crystal & space group & system & method & remark & result \\
\hline
amorphous InGaZnO4 cooled from the melt at 3 K/ps & - & O atom (bonded to 2 Ga and 2 Zn; to 1 In, 2 Ga and 1 Zn without the defect; 3.67 Å from the defect) at interstitial H (charge +1; as a hydroxyl; nearest metals In at 2.6 Å, Zn at 2.6 Å, In at 2.6 Å, Ga at 2.7 Å and Zn at 2.9 Å) & HSE06 on r2SCAN geometries & such values missed their lab check; a learned potential made the glass; includes a lasting rearrangement of the glass & ¹⁷O C_Q 3.68 MHz \\
CH3F on the Si-terminated (110) surface of Mo3Si & - & - & rev-vdW-DF2 & this method missed its lab check on binding energies & free energy of adsorption with harmonic vibrational contributions at 200 °C and 10 Pa 0.76 eV; free energy of adsorption with harmonic vibrational contributions at 300 °C and 10 Pa 0.96 eV; free energy of adsorption with harmonic vibrational contributions at 400 °C and 10 Pa 1.17 eV \\
amorphous form of Ga2O3 & - & O atom (bonded to 3 Ga; 2.93 Å from the defect) at an O vacancy (charge +2; the missing O was bonded to 3 Ga; nearest metals Ga at 2.0 Å, Ga at 2.1 Å, Ga at 2.7 Å, Ga at 3.0 Å and Ga at 3.0 Å) & HSE06 on r2SCAN geometries & such values missed their lab check; a learned potential made the glass & ¹⁷O C_Q 5.76 MHz \\
intermetallic YZnAl & P63/mmc & r2SCAN structure & r2SCAN+SOC & - & product of bulk resistivity and electron mean free path for current along a, with constant mean free path 14.4 ×10⁻¹⁶ Ω m²; ρ₀λ product along c (constant mean free path approximation) 18.4 ×10⁻¹⁶ Ω m²; ρ0λ from the directionally averaged conductivity in the constant-mean-free-path approximation 15.5 ×10⁻¹⁶ Ω m² \\
vacant O site in amorphous In–Ga–Zn oxide (In:Ga:Zn = 1:2:1) & - & 171-atom sample no. 8 & HISS & a learned potential made the glass; not checked against measurements; corrected for the glass's own relaxation & migration energy for long-range transport measured from the global-minimum site, charge state +2 1.42 eV \\
bcc Mo(110) / 7.2 Cl atoms per nm² / hcp Ru(0001) junction & - & listed from the bottom up, matched at 14:15 surface cells, strained by up to 1.4%, each crystal's close-packed rows turned from the last one's by 11° & r2SCAN & an idealized interface; a lower structure may exist & mean Bader charge of the interlayer's Cl atoms -0.60 e; shortest chlorine-molybdenum distance 2.35 Å; shortest chlorine-ruthenium distance 2.41 Å \\
an isolated pair of neutral Be and Hf atoms & - & lowest electronic state found & scalar-relativistic r2SCAN & - & energy of the highest occupied orbital at an internuclear distance of 1.6 Å -4.07 eV; energy of the highest occupied orbital at an internuclear distance of 1.8 Å -4.08 eV; energy of the highest occupied orbital at an internuclear distance of 2 Å -4.19 eV; energy of the highest occupied orbital at an internuclear distance of 2.2 Å -4.32 eV \\
GeBr2I⁻ formation by electron attachment to gas-phase GeBr2I2 with loss of a neutral iodine atom & - & - & r2SCAN-D4//ωB97X-D3(BJ) & not checked against measurements & thermochemical threshold at 0 K -1.43 eV \\